DFT results

PBEsol ΔSCF on r²SCAN+rVV10 geometries predicts that an Al atom (bonded to 3 O, and to O of the surface) of intact adsorbed Al(OiPr)3 on hydroxylated α-Al$_2$O$_3$ (0001) facet with bridge-bonded OH at a surface concentration of 15.3/nm² (coverage 0.73 per nm²) (remark: its lab check passed, but had no case like this; its calibration, in a metal, may not carry over) has a binding energy E$_b$ of the aluminum 2p3/2 level with respect to the vacuum level of the surface without adsorbates (calibrated to one measured line) of 78.09 eV. PBEsol ΔSCF on r²SCAN+rVV10 geometries gives an Al atom (in C3H7AlO; bonded to O, and to 3 O of the surface) of the adsorbed product of the step O-H* + O-AlMe(OiPr)* → (O)2Al(OiPr)* + CH4 (earlier: AlMe2(OiPr) monomer binds at O-H and loses Me as CH4) on hydroxylated monoclinic HfO2(-111), with 2.3 terminal OH and 2.3 bridging OH per nm² (coverage 0.76 per nm²) (remark: its lab check passed, but had no case like this; its calibration, in a metal, may not carry over; the product may have lower forms) a binding energy E$_b$ of the aluminum 2p3/2 level with respect to the vacuum level of the surface without adsorbates (calibrated to one measured line) of 78.51 eV. HSE06 ΔSCF on r²SCAN+rVV10 geometries predicts that a surface Al atom (bonded to 3 N, and to C of the adsorbate; level with the adsorbate-free surface's top heavy atom) beside intact adsorbed GaEt3 on bare, unpassivated (10-10) AlN (coverage 1.08 per nm²) (remark: its lab check passed, but had no case like this; its calibration, in a metal, may not carry over; at best metastable, as a reacted form is lower) has a binding energy E$_b$ of the aluminum 2p3/2 level with respect to the vacuum level of the surface without adsorbates (calibrated to one measured line) of 78.01 eV. r²SCAN ΔSCF on r²SCAN+rVV10 geometries predicts that an Al atom (in CH3Al; bonded to C, and to 3 O of the surface) of the adsorbed product of the step O-H* + O-AlMe2* → (O)2AlMe* + CH4 (earlier: AlMe3 monomer binds at O-H and loses Me as CH4) on a-Ta$_2$O$_5$ (4.7 OH/nm²) (coverage 0.79 per nm²) (remark: its lab check passed, but had no case like this; one small patch, and a learned potential made the glass; the surface is metastable, as it has a lower form; its calibration, in a metal, may not carry over; the product may have lower forms) has a binding energy E$_b$ of the aluminum 2p3/2 level with respect to the vacuum level of the surface without adsorbates (calibrated to one measured line) of 78.50 eV. PBEsol ΔSCF on r²SCAN+rVV10 geometries gives a surface Al atom (bonded to 9 Al, and to Ge of the adsorbate; 0.2 Å above the adsorbate-free surface's top heavy atom) beside the adsorbed product of the step GeH4 → GeH3* + H* on clean Al(111) surface (coverage 0.91 per nm²) (remark: its lab check passed, but had no case like this; the product may have lower forms) an Al 2p3/2 core-level binding energy (CLBE, Fermi-level reference, aligned to one measured peak) of 72.77 eV and an E$_B$(Al 2p3/2) − E$_B$(substrate Al 2p3/2) of 0.12 eV. PBEsol ΔSCF on r²SCAN+rVV10 geometries predicts that an Al atom (in C5H12AlO; bonded to O and 2 C, and to 2 Ta of the surface) of reacted AlMe2(OiPr) (split into C5H12AlO (on Ta) and H (on Ta)) on clean Ta(110) surface (coverage 0.81 per nm²) (remark: its lab check passed, but had no case like this; its calibration, in a metal, may not carry over; other products may be lower) has an Al 2p3/2 core-level binding energy (CLBE, Fermi-level reference, aligned to one measured peak) of 72.87 eV. PBEsol ΔSCF on r²SCAN+rVV10 geometries gives an Al atom (in AlCl2; bonded to 2 Cl, and to 2 N of the surface) of the adsorbed product of the step N-H* + AlCl3 → N-AlCl2* + HCl on (101) facet of SiO$_2$ in the α-cristobalite phase capped with 4.9 NH$_2$ per nm² (coverage 0.61 per nm²) (remark: its lab check passed, but had no case like this; one of several forms of this termination; the surface is metastable, as it has a lower form; its calibration, in a metal, may not carry over; the product may have lower forms) a binding energy E$_b$ of the aluminum 2p3/2 level with respect to the vacuum level of the surface without adsorbates (calibrated to one measured line) of 78.76 eV.